Compound  System  Method  Remark  Ge 3d5/2 core ionization energy (relative to the vacuum level of the surface with no adsorbate, calibrated using one experimental peak) [eV]  ΔBE(Ge 3d5/2) vs. the substrate peak [eV]
clean Ge(100)-p(2×2) with buckled dimers  surface Ge atom (bonded to 3 Ge, and to N of the adsorbate; 0.4 Å below the adsorbate-free surface's top heavy atom) beside the adsorbed product of the step SiH2(NEt2)2 → SiH2(NEt2)* + NEt2*, surface concentration Γ = 0.78 nm⁻²  PBEsol ΔSCF on r2SCAN+rVV10 geometries  its lab check passed, but had no case like this; a 3p hole stands in for the 3d one; the product may have lower forms  34.10  0.27
clean p(2×2)-reconstructed Si<sub>0.5</sub>Ge<sub>0.5</sub>(100) surface with asymmetric dimers  surface Ge atom (bonded to 2 Si and Ge, and to Cl of the adsorbate; 0.5 Å below the adsorbate-free surface's top heavy atom) beside reacted ClF3 (split into Cl (on Ge) and 3 × F (on Si)), surface concentration Γ = 0.82 nm⁻²  PBEsol ΔSCF on r2SCAN+rVV10 geometries  one random arrangement of the alloy; a 3p hole stands in for the 3d one; other products may be lower  34.45  0.53